Computed values

Q: What does harmonic transition-state theory on optB88-vdW//rev-vdW-DF2 give for Al(acac)Cl2* → Al(acac)Cl* + Cl* on the Al/Sc-terminated Al3Sc(111) surface (acac: acetylacetonate) (remark: the same calculation in rev-vdW-DF2 missed its lab check on barriers)?
A: The log10 k_fwd (s⁻¹) at 200 °C is 9.2, the log10 k_fwd (s⁻¹) at 300 °C is 9.9, the log10 k_fwd (s⁻¹) at 400 °C is 10.4, the log10 of the reverse rate coefficient in s⁻¹ per surface site at 300 °C, for unit coverages of the reacting species is 11.5 and the log10 of the reactive sticking probability at 300 °C is 0.0.

Q: What does harmonic transition-state theory on rev-vdW-DF2 give for the Langmuir–Hinshelwood step cyclo[C(CH(CH2)2)CCHC(CH3)(O)CCH](a) + O(a) → cyclo[C(CH(CH)(CH2))CCHC(CH3)(O)CCH](a) + OH(a) over Ru(10-15) (remark: this method missed its lab check on barriers)?
A: The log10 of the forward rate constant in s⁻¹ at 200 °C, per site at unit coverages is -2.9, the log10 of the forward rate constant in s⁻¹ at 300 °C, per site at unit coverages is -0.1, the log10 of the forward rate constant in s⁻¹ at 400 °C, per site at unit coverages is 1.9 and the log10 of the reverse rate coefficient in s⁻¹ per surface site at 300 °C, for unit coverages of the reacting species is -0.1.

Task: estimate the harmonic transition-state theory on r2SCAN+rVV10//rev-vdW-DF2 result for the reaction Mo(N(CH3)2)2(NH)* + H* → Mo(N(CH3)2)(NH)* + HN(CH3)2* on Mo/N-terminated β-Mo2N(001) (remark: the same calculation in rev-vdW-DF2 missed its lab check on barriers; the saddle is only one stage's, and another may be higher; DFT didn't follow the whole path).
Answer: log10 of the forward rate constant in s⁻¹ at 200 °C, per site at unit coverages -7.5, log10 of the forward rate constant in s⁻¹ at 300 °C, per site at unit coverages -3.6, log10 of the forward rate constant in s⁻¹ at 400 °C, per site at unit coverages -1.0 and log10 of the reverse rate coefficient in s⁻¹ per surface site at 300 °C, for unit coverages of the reacting species -1.2

Q: What does harmonic transition-state theory on optB88-vdW//rev-vdW-DF2 give for HCO(a) → CO(a) + H(a) on the Pt(111) facet (remark: the same calculation in rev-vdW-DF2 missed its lab check on barriers)?
A: The log10 k_fwd (s⁻¹) at 200 °C is 9.9, the log10 k_fwd (s⁻¹) at 300 °C is 10.3, the log10 k_fwd (s⁻¹) at 400 °C is 10.6 and the log10 of the reverse rate coefficient in s⁻¹ per surface site at 300 °C, for unit coverages of the reacting species is 2.3.

Task: estimate the harmonic transition-state theory on r2SCAN+rVV10//rev-vdW-DF2 result for CH3N(C)CH2CH2N(CH2)CH3(ads) → CH3N(C)CH2CH2N(CH)CH3(ads) + H(ads) on NiAl(110) with mixed Al/Ni termination (remark: the same calculation in rev-vdW-DF2 missed its lab check on barriers).
Answer: log10 k_fwd (s⁻¹) at 200 °C 6.3, log10 k_fwd (s⁻¹) at 300 °C 7.5, log10 k_fwd (s⁻¹) at 400 °C 8.2 and log10 of the reverse rate coefficient in s⁻¹ per surface site at 300 °C, for unit coverages of the reacting species 6.7

Q: What does harmonic transition-state theory on rev-vdW-DF2 give for the Rh(CH2CHCH2)(CO)2* + O* → Rh(CH2CHCH)(CO)2* + OH* step on the (111) surface of Rh (remark: this method missed its lab check on barriers)?
A: The log10 of the forward rate constant in s⁻¹ at 200 °C, per site at unit coverages is -0.8, the log10 of the forward rate constant in s⁻¹ at 300 °C, per site at unit coverages is 1.5, the log10 of the forward rate constant in s⁻¹ at 400 °C, per site at unit coverages is 3.2 and the log10 of the reverse rate coefficient in s⁻¹ per surface site at 300 °C, for unit coverages of the reacting species is 2.2.

Task: estimate the harmonic transition-state theory on rev-vdW-DF2 result for the reaction Al(CH3CH(CH2)CH3)2(Cp)* → Al(CH3CH(CH2)CH3)2* + (Cp)* on Al-terminated RuAl(100) (remark: this method missed its lab check on barriers; no saddle, and the path may rise further).
Answer: log10 k_fwd (s⁻¹) at 200 °C 11.3, log10 k_fwd (s⁻¹) at 300 °C 11.5, log10 k_fwd (s⁻¹) at 400 °C 11.6, log10 of the reverse rate coefficient in s⁻¹ per surface site at 300 °C, for unit coverages of the reacting species 10.3 and log10 of the reactive sticking probability at 300 °C 0.0

Task: estimate the harmonic transition-state theory on RPBE//rev-vdW-DF2 result for the surface reaction BHOC(CH3)(CHC(CH3)(O))_ads → acac_ads + BH_ads on Ir(111) (acac: acetylacetonate).
Answer: log10 k_fwd (s⁻¹) at 200 °C 6.5, log10 k_fwd (s⁻¹) at 300 °C 7.6, log10 k_fwd (s⁻¹) at 400 °C 8.5 and log10 of the reverse rate coefficient in s⁻¹ per surface site at 300 °C, for unit coverages of the reacting species 6.9